First-principles data

- ZrZnIn in P6₃/mmc: r2SCAN plasma frequency 3.55 eV, rms Fermi velocity 5.36 ×10⁵ m/s, resistivity times mean free path 22.2 ×10⁻¹⁶ Ω m², lowest plasma frequency 2.26 eV, highest plasma frequency 5.26 eV, resistivity times mean free path along best axis 10.8 ×10⁻¹⁶ Ω m²